{"compound": "Ni4SiGe3", "space_group": "#31", "method": "PBEsol", "cell volume per atom [A^3/atom]": 13}